trigonal Y2Se3 (P-3m1), shear strain of +0.75% between the [1-100] and [0001] directions by DFT (LDA) => hole effective mass (harmonic mean over directions) 0.256 mₑ, median optical excitation energy 4.210 eV
monoclinic SeBr3 (Cm), constrained to the TeBr3 lattice by PBEsol+D3 (remark: doubtful) => hole effective mass (harmonic mean over directions) 3.079 mₑ
triclinic KHTeO3 (P-1) by DFT-r2SCAN => hole effective mass (harmonic mean over directions) 2.882 mₑ
orthorhombic NaSb3O4Br2 (Amm2) by DFT (LDA) => hole effective mass (harmonic mean over directions) 0.790 mₑ
tetragonal Sr3HfTiO7 (I4mm) by DFT-PBEsol => hole effective mass (harmonic mean over directions) 1.388 mₑ
monoclinic K6H4ClF (C2/m) by DFT-HSE06 (remark: doubtful) => hole effective mass (harmonic mean over directions) 3.274 mₑ
ZrPtO4 (I41md) by DFT-r2SCAN => hole effective mass (harmonic mean over directions) 1.589 mₑ
monoclinic Sr2Sb2O7 (C2/m) by DFT-PBEsol => hole effective mass (harmonic mean over directions) 2.066 mₑ
rhombohedral SrAsH (R3m) by r2SCAN-L => hole effective mass (harmonic mean over directions) 0.305 mₑ, median optical excitation energy 4.351 eV
monoclinic C7H4Cl2O (P2_1) by HSE06+D3 (remark: doubtful) => hole effective mass (harmonic mean over directions) 2.780 mₑ
orthorhombic Ga2STe2 (Imm2), under biaxial strain of -0.75% in the (100) plane by TASK => hole effective mass (harmonic mean over directions) 0.448 mₑ
tetragonal Rb3TcO4 (I-42m), +2% [100] uniaxial strain by DFT-PBEsol (remark: doubtful) => hole effective mass (harmonic mean over directions) 4.761 mₑ
ZrSnSi2O8 (I-4), +1.5% biaxial strain in the (001) plane by DFT-PBEsol (remark: doubtful) => hole effective mass (harmonic mean over directions) 1.514 mₑ
monoclinic CuBSSe (Cc), at 8 GPa by DFT-r2SCAN => hole effective mass (harmonic mean over directions) 0.371 mₑ
triclinic C17H22B10 (P-1) by r2SCAN+D3(BJ) (remark: doubtful) => hole effective mass (harmonic mean over directions) 5.446 mₑ
villiaumite (NaF) by TASK (remark: doubtful) => hole effective mass (harmonic mean over directions) 5.178 mₑ